Computed values

* VTi3S3Se5 (P3m1, #156): PBEsol+DMFT long-time d-shell moment in the paramagnet (maximum over sites) 0.634 Bohr magnetons, largest instantaneous d-shell moment m_inst 1.865 Bohr magnetons, quasiparticle mass renormalization 1.575
* Al3TeSe2 (C2/m, #12): PET-OMat-S+D3(BJ) (machine-learned potential) V/N 26.6 Å³ per atom
* HfZrPt2AlBi (I-4): HSE06 hybrid DFT calculated Eg^dir 1.225 eV
* Au-Sn-Pb compound Au2Sn3Pb (P42/mcm, #132): DFT (PBEsol) (remark: doubtful: the k-mesh, or the interpolation on it, may be too coarse) electronic DOS in a window of about ±0.4 eV centered on the Fermi energy 0.562 states/eV per atom
* potassium scandium thallium chloride (K2ScTlCl6) (R3, #146), R3 order with 80% unlike pairs: PET-OMat-S (machine-learned potential) V/N 32.6 Å³ per atom
* C7H7ClO4 (P-1, #2), +1.5% biaxial strain in the (010) plane: r2SCAN+D4 calculated Eg^dir 3.134 eV
* Ni-Pt-Sn compound NiPtSn8 (C222, #21): SevenNet-0 (machine-learned potential) GH 11.47 GPa, Young's modulus (Voigt–Reuss–Hill average) 32.22 GPa, Voigt-Reuss-Hill Poisson ratio ν_VRH 0.404, isotropic aggregate VP 2.928 km/s, speed of sound (shear waves, polycrystal) 1.174 km/s, θD^el 137.2 K
* Li-V-Rh-Tl compound LiVRhTl (F-43m, #216): sX-LDA me* 3.25 m0
* AuSi4Sb2 (C2/m, #12), -2% biaxial strain in the (001) plane: HSE06 hybrid DFT electronic DOS in a window of about ±0.2 eV centered on the Fermi energy 0.213 states/eV per atom, elastic strain energy 9.448 meV/atom, ⟨σ∥⟩ (tension positive) -3.633 GPa
* Fe-Co-Cu-Au compound Fe2Co2Cu5Au3 (Cm, #8), -1% biaxial strain in the (001) plane: EAM (force field) V/N 12.9 Å³ per atom
* HP1-SiS2 (P21/c), +1.2% shear strain between [010] and [100]: N12-SX me* 0.64 m0
* SrBaSe2O8 (P-3m1, #164): SevenNet-0 (machine-learned potential) E_form -1.70 eV per atom
* FeO4 (I-42m), on the lattice of RuO4: r2SCAN+D3(BJ) (remark: doubtful: two programs disagree under rev-vdW-DF2) calculated Eg 0.86 eV
* bismuth phosphide (BiP) (R3m, #160), at 0.5 GPa: DFT (PBEsol) enthalpy difference with respect to the C2/m structure -24.77 meV/atom
* Hf-Ti-Bi compound Hf2TiBi (Cmcm, #63): PET-MAD-S 1.6 (machine-learned potential) V/N 22.4 Å³ per atom
* AlB2-type PuB2, +3% uniaxial strain along [0001], other dimensions held: HSE06 hybrid DFT (remark: not the ground state) electronic DOS in a window of about ±0.2 eV centered on the Fermi energy 0.496 states/eV per atom, spin polarization around the Fermi energy 14.77 %, maximum local spin moment 4.422 Bohr magnetons
* YLuH2O2S2 (Pm), +1.2% biaxial strain in the (001) plane: r2SCAN meta-GGA V/N 15.3 Å³ per atom
* orthorhombic FeBiO3, at 4 GPa: r2SCAN meta-GGA (remark: not the ground state) maximum first-shell Fe–neighbour separation r_max 2.036 Å, change in cell volume -2.106 %
* Ba-Au-Ga compound BaAuGa2 (Cmcm, #63): DFT (PBEsol) θD^el 191.2 K
* Cr-Zn compound Cr3Zn (Cmmm, #65): DFT (PBEsol) wavenumber of the lowest-lying optical phonon at the Brillouin zone centre (negative if imaginary) 58.84 1/cm
* Sc-Au-Ga compound ScAuGa (P-6m2, #187): DFT (PBEsol) stiffness matrix element C33 147.4 GPa, stiffness matrix element C44 48.58 GPa, frequency of the highest optical mode at Γ in the computed cell 244.6 1/cm, Voigt-Reuss-Hill Poisson ratio ν_VRH 0.293, isotropic aggregate VP 4.396 km/s, speed of sound (shear waves, polycrystal) 2.380 km/s
* CH3SiNO (Pnma, #62): HSE06+D3 maximum first-shell N–neighbour separation r_max 1.191 Å
* Ta-V-Ni-Hg compound TaV2Ni6Hg3 (Cmmm, #65): HSE06 hybrid DFT V/N 14.0 Å³ per atom
* molybdenum tin carbide (Mo2SnC) (R3m, #160): r2SCAN meta-GGA a-axis lattice constant 3.165 Å, unit-cell parameter c 20.39 Å, mass density 9.087 g/cm³, avg. NN distance rNN 2.331 Å